Calculated properties

formula; symmetry; case; functional; remark; result; observed
CuZn₂GaS₄(1 0 3); I4̄; -; r²SCAN; -; E_surf 0.7 J/m2; -
Na3C4S; P3m1; (0001) surface; r²SCAN+rVV10; -; E_surf 0.2 J/m2; -
Ac₂Si₂O₇; Pnma; -; HSE06; -; calculated E_gap 6.3 eV; -
Y₄C₃Br₄; P1̄; -; r²SCAN+D4; -; average volume per atom 23 A^3/atom; -
silver tellurite (Ag₂TeO₃); P2₁/c; -; r²SCAN; without LO-TO splitting; highest phonon wavenumber at q = 0 (without LO–TO splitting) 707 cm-1; -
GdBO3; R-3c; -; r²SCAN; -; "modulus of elasticity in shear 52 GPa; modulus of elasticity 139 GPa"; -
LuCuZnAs₂; P2/m; -; HSE06; -; calculated E_gap 0.3 eV; -
Be₅Se₄S; I4̄m2; -; r²SCAN+rVV10; -; "modulus of elasticity in shear 59 GPa; modulus of elasticity 145 GPa"; -
Al₆WO₁₂; P1̄; -; HSE06; -; average volume per atom 10 A^3/atom; -
Ca₃Si₈P₁₄; P2₁/c; -; HSE06; -; average volume per atom 21 A^3/atom; -
ZrSnTe₃; P2₁/m; -; HSE06; -; average volume per atom 35 A^3/atom; -
GdAgO3; Pbcm; -; r²SCAN; -; "largest atomic magnetic moment 6.87 Bohr magnetons; volume magnetization μ0M 0.00 T; E(lowest non-FM order) − E(FM) -1 meV per magnetic atom"; -
NaCuMgSiS₄; Pc; -; DD-RSH-CAM with spin-orbit coupling; -; calculated E_gap 4.8 eV; -
TlYS₂; R3̄m; carriers: both; PBEsol, with HSE06's band energies; -; "mobility of electrons along the most favourable axis, calculated with full matrix elements 19 cm2/V·s; basal-plane electron mobility (tetragonal, trigonal or hexagonal crystal) 14 cm2/V·s; μe ∥ c in a uniaxial crystal 19 cm2/V·s; weighted electron mobility μ(m*_DOS/me)^(3/2) 49 cm2/V·s; momentum relaxation time τm of electrons 8 fs; magnitude of the Seebeck coefficient at an electron concentration of 10¹⁸ cm⁻³ in that model 550 uV/K"; -
Na₃AgMo₄O₁₂; Im3̄; -; r²SCAN; -; total magnetic moment per atom 0.0 μB/atom; -
silver indium telluride (AgInTe₂); Pna2₁; -; r²SCAN+rVV10; -; calculated E_gap 0.7 eV; AgInTe2 (chalcopyrite, I-42d): band gap = 0.96 eV